hydroxylated monoclinic HfO$_2$($\bar{1}$11) surface (2.3 terminal OH/nm², 2.3 bridging OH/nm²), C atom (in C8H13HfO; bonded to 3 C and Hf) of the adsorbed product of the step O-H* + Hf(MeCp)2Me(OMe) → O-Hf(MeCp)Me(OMe)* + MeCpH, coverage 0.76 per nm²; r2SCAN ΔSCF on r2SCAN+rVV10 geometries (remark: not checked against measurements; the product may have lower forms); core-level C 1s binding-energy shift (relative to C bonded to 3 C and Hf in gaseous Hf(MeCp)2Me(OMe)) -0.20 eV
α-cristobalite SiO2(101) with 4.9 single silanols per nm², C atom (in C7H5O2Ru; bonded to H, 2 C and Ru; one of 5 alike) of the adsorbed product of the step O-H* + RuCpEt(CO)2 → O-Ru(C5H5)(CO)2* + C2H6, coverage 0.61 per nm²; HSE06 ΔSCF on r2SCAN+rVV10 geometries (remark: not checked against measurements; the product may have lower forms); core-level C 1s binding-energy shift (relative to C bonded to H, 2 C and Ru in gaseous RuCpEt(CO)2) 0.64 eV
Ru(0001) with one hcp-bound O atom per four top-layer Ru atoms (2×2 periodicity), C atom (bonded to 2 H, C and Zn; C-C 1.52 Å, C-Zn 1.95 Å) of intact adsorbed ZnEt2, coverage 0.57 per nm²; PBEsol ΔSCF on r2SCAN+rVV10 geometries (remark: not checked against measurements; at best metastable, as a reacted form is lower); core-level C 1s binding-energy shift (relative to C bonded to 2 H, C and Zn in gaseous ZnEt2, after adding the adsorbate-free surface's work function) -1.01 eV
clean W(110), C atom (bonded to 3 H and Al, and to W of the surface) of intact adsorbed AlMe2(OiPr), coverage 0.88 per nm²; PBEsol ΔSCF on r2SCAN+rVV10 geometries (remark: not checked against measurements; at best metastable, as a reacted form is lower); core-level C 1s binding-energy shift (relative to C bonded to 3 H and Al in gaseous AlMe2(OiPr), 1.95 Å from its heavy neighbour, after adding the adsorbate-free surface's work function) -1.27 eV
amorphous Al$_2$O$_3$ surface with OH at an areal density of 7.2 nm⁻², C atom (bonded to H, O and 2 C; one of 4 alike) of intact adsorbed Hf(OiPr)4, coverage 0.45 per nm²; PBEsol ΔSCF on r2SCAN+rVV10 geometries (remark: not checked against measurements; one small patch, and a learned potential made the glass; the surface is metastable, as it has a lower form); core-level C 1s binding-energy shift (relative to C bonded to H, O and 2 C in gaseous Hf(OiPr)4) -0.84 eV
Si$_{0.5}$Ge$_{0.5}$(100) with Si–OH and Ge–H on every dimer, alternating sides along the dimer row, C atom (in C3H9Si; bonded to 3 H and Si; one of 3 alike) of reacted SiHMe3 (split into C3H10OSi (with OH from the slab, with no bond to the surface) and H (on Si)), coverage 0.82 per nm²; HSE06 ΔSCF on r2SCAN+rVV10 geometries (remark: not checked against measurements; one random arrangement of the alloy; other products may be lower); core-level C 1s binding-energy shift (relative to C bonded to 3 H and Si in gaseous SiHMe3) -1.20 eV
Mo(110)-(2×1) with 0.5 ML of O in threefold hollow sites, C atom (in C9H21O3Ti; bonded to 3 H and C; one of 6 alike) of reacted Ti(OiPr)4 (split into C9H21O3Ti (on Mo and O) and C3H7O (on Mo)), coverage 0.55 per nm²; RPBE ΔSCF on r2SCAN+rVV10 geometries (remark: not checked against measurements; other products may be lower); core-level C 1s binding-energy shift (relative to C bonded to 3 H and C in gaseous Ti(OiPr)4, after adding the adsorbate-free surface's work function) -0.46 eV